formula	theory	remark	κph at 300 K [W m-1 K-1]
glassy Fe67Hf5B28	r2SCAN	a learned potential made the glass; this method failed its lab check	0.74
glassy Fe62Co12B26	r2SCAN	a learned potential made the glass; this method failed its lab check	0.92
amorphous Co55Fe24B21	r2SCAN	a learned potential made the glass; this method failed its lab check	0.91
glassy Fe69Ti14P17	r2SCAN	a learned potential made the glass; some cells are partly ordered; this method failed its lab check	0.81